DFT results

formula	system	theory	remark	quadrupole coupling C_Q of ¹⁷O [MHz]
a-InGaZnO$_{4}$	O atom (bonded to 2 In, 1 Ga and 1 Zn; 3.26 Å from the defect) at interstitial H (charge +1; as a hydroxyl; nearest metals Zn at 2.5 Å, Ga at 2.5 Å, In at 2.6 Å, In at 3.4 Å and In at 3.4 Å)	LAK on r2SCAN geometries	such values missed their lab check; a learned potential made the glass	-3.40
amorphous Ga-Zn oxide (Ga:Zn = 1:1)	O atom (bonded to 3 Zn; 3.37 Å from the defect) at an O vacancy (charge +2; the missing O was bonded to 1 Ga and 3 Zn; nearest metals Zn at 2.0 Å, Zn at 2.3 Å, Zn at 2.5 Å, Ga at 3.2 Å and Ga at 3.2 Å)	HSE06 on r2SCAN geometries	such values missed their lab check; a learned potential made the glass; includes a lasting rearrangement of the glass	4.18